First-principles data

an isolated Ne⁰–S⁰ atom pair (lowest potential curve found, separated-atom asymptote set to zero) was studied in scalar-relativistic ωB97M-V (remark: not checked against measurements), where its two-body interaction energy at 0.35 Å separation equals 1056.4 eV, its two-body interaction energy at 0.4 Å separation equals 768.5 eV, its two-body interaction energy at 0.45 Å separation equals 581.8 eV, its two-body interaction energy at 0.5 Å separation equals 453.1 eV, its two-body interaction energy at 0.6 Å separation equals 264.1 eV and its two-body interaction energy at 0.7 Å separation equals 149.9 eV.
Cleavage along the (0001) plane of tungsten carbide (WC) (P-6m2, no. 187) (WC-type lattice, fracture surfaces ending in C and W respectively, their top layers 1.42 Å apart in the bulk) was studied in r2SCAN, where its unrelaxed separation energy at an opening displacement of 1.05 Å equals 8.159 J m⁻², its unrelaxed separation energy at an opening displacement of 1.4 Å equals 10.068 J m⁻², its unrelaxed separation energy at an opening displacement of 1.9 Å equals 11.436 J m⁻², its unrelaxed separation energy at an opening displacement of 2.6 Å equals 12.111 J m⁻², its unrelaxed separation energy at an opening displacement of 3.6 Å equals 12.334 J m⁻² and its decohesion energy for complete rigid separation equals 12.404 J m⁻².
the gas-phase dissociative electron attachment e⁻ + SnEt2 → SnEt + C2H5⁻ was studied in PBE0-D3(BJ)//ωB97X-D3(BJ) (remark: not checked against measurements), where its thermochemical threshold at 0 K equals 2.46 eV.
A substitutional K impurity at the Bi site (KBi) in orthorhombic SBT (Cmc2_1, no. 36) was studied in r2SCAN with HSE06 band edges (remark: the carriers may be the host's own; a charge may not be stable; the host's gap is unsure; the carriers probably lie mostly on the host's atoms), where its trap level Et − Ev (3+/2+) equals 0.69 eV and its trap depth Ec − Et (3+/2+) equals 3.07 eV.
An O atom (bonded to 2 In and 1 Ga at 1.81 to 2.13 Å) in non-crystalline In-Ga oxide of metal composition In:Ga = 1:1 (no defects, quench #2) was studied in r2SCAN (remark: such values missed their lab check; a learned potential made the glass), where its ¹⁷O NMR quadrupolar coupling parameter C_Q equals 5.17 MHz and its η (EFG) equals 0.33.
trisilylamine adsorbed on Ir(111), with a quarter layer of O in fcc hollows (2×2) (coverage 0.98 per nm², intact) was studied in vdW-DF2 (remark: not checked against measurements; at best metastable, as a reacted form is lower in r2SCAN+rVV10), where its ΔE_ads (negative means binding) equals -0.53 eV.
Within RPBE ΔSCF on r2SCAN+rVV10 geometries, a surface W atom (bonded to 2 H and 10 W; level with the adsorbate-free surface's top heavy atom) beside reacted H2 (split into 2 × H (on W)) on clean W(110) surface (adsorbed at an areal density of 0.88/nm²) (remark: its lab check passed, but had no case like this; other products may be lower) is found to have a W 4f7/2 BE (vs. EF, one-point calibration to experiment) of 31.25 eV and an EB(W 4f7/2) − EB(substrate W 4f7/2) of -0.14 eV.
Within r2SCAN ΔSCF on r2SCAN+rVV10 geometries, a Hf atom (bonded to 3 N and C, and to Ru and Al of the surface) of intact adsorbed HfCp(NMe2)3 on bare RuAl(110) (coverage 1.00 per nm²) (remark: not checked against measurements; partly dissociated, with a bond stretched by over 18%; at best metastable, as a reacted form is lower; less sure for a transition metal in a compound) is found to have a core-level Hf 4f7/2 binding-energy shift (relative to Hf bonded to 3 N and 5 C in gaseous HfCp(NMe2)3, after adding the adsorbate-free surface's work function) of -0.78 eV, an initial-state part of the Hf 4f7/2 shift (relative to Hf bonded to 3 N and 5 C in gaseous HfCp(NMe2)3, after adding the adsorbate-free surface's work function) of 1.38 eV and a final-state (screening) part of the Hf 4f7/2 shift (relative to Hf bonded to 3 N and 5 C in gaseous HfCp(NMe2)3, after adding the adsorbate-free surface's work function) of -2.16 eV.
The etch step (*Si)3SiCl + HCl(g) → (*Si)2SiCl2 + *SiH (HCl breaking the Si-Si back bond) on Si(111) capped by a monolayer of H, one on each topmost Si (1.15 nm² slab cell) was studied in r2SCAN+rVV10 (remark: this method missed its lab check on barriers; a higher saddle may lie on the way; a lower path may exist; other bonds change too), where its activation energy from the adsorbed state equals 2.01 eV, its energy of the transition state relative to the isolated reactants equals 1.84 eV and its reverse barrier height referenced to an intermediate equals 1.78 eV.
Within r2SCAN, B2 CuBe is found to have a unit-cell edge length a of 2.6728 Å. Experimentally, CuBe (Pm-3m) has a = 2.69 Å (B2 (CsCl type)).
Within HSE06 on r2SCAN geometries, an In atom (bonded to 5 O at 2.05 to 2.44 Å) in In-Ga-Zn oxide (amorphous, 5:1:6 metal atomic ratio) (no defects, quench #2) (remark: such values missed their lab check, which had only other elements; a learned potential made the glass) is found to have a quadrupole coupling constant C_Q of ¹¹⁵In of 269 MHz.
Within CCSD(T)//ωB97X-D3(BJ), the gas-phase ion-pair formation e⁻ + ZrEtCl2 → ZrCl2⁻ + C2H5⁺ + e⁻ (remark: not checked against measurements) is found to have a thermochemical threshold at 0 K of 9.54 eV.
Within a collision-limit estimate on ωB97M-V//PBE0-D3(BJ), the gas-phase reaction TiCl(OMe)3 → Ti(OMe)3 + Cl (remark: not checked against measurements) is found to have a log₁₀ of the upper-bound high-pressure-limit rate coefficient in s⁻¹ at 200 °C of -25.9, a log₁₀ of the upper-bound high-pressure-limit rate coefficient in s⁻¹ at 300 °C of -18.1 and a log₁₀ of the upper-bound high-pressure-limit rate coefficient in s⁻¹ at 400 °C of -12.6.
Within r2SCAN, a Mo interstitial (Mo(i)) in wurtzite gallium(III) nitride (P6_3mc, no. 186) (total magnetic moment 2 μB for q = +4 and 3 μB for q = +3, metastable configuration at q = +4) (remark: one charge would lose its carrier to a band; such values missed their lab check) is found to have a ΔE_rel at q = +4, initial geometry q = +3 of 0.65 eV, an electron–phonon coupling strength (Huang–Rhys factor) in charge state +4, from the geometry of charge state +3 of 19, a ħΩ (charge +4, +4/+3 configuration coordinate) of 28 meV, a ΔE_rel at q = +3, initial geometry q = +4 of 0.79 eV, an electron–phonon coupling strength (Huang–Rhys factor) in charge state +3, from the geometry of charge state +4 of 23 and a ħΩ (charge +3, +4/+3 configuration coordinate) of 30 meV.
wurtzite-structure AlN containing 25 at.% beryllium and 25 at.% silicon relative to total cations (zero stress, one Al24Be12Si12N48 special quasirandom structure (SQS), single-domain) was studied in r2SCAN (remark: not checked against measurements), where its elastic constant C11 equals 410 GPa, its elastic constant C12 equals 122 GPa, its elastic constant C13 equals 100 GPa, its elastic constant C33 equals 412 GPa and its elastic constant C44 equals 130 GPa.
gaseous HfCl3 (name: hafnium trichloride) was studied in ωB97X-D3(BJ), where its center–ligand internuclear distance R(Hf–Cl) equals 2.326 Å and its Cl–Hf–Cl valence angle equals 120 °.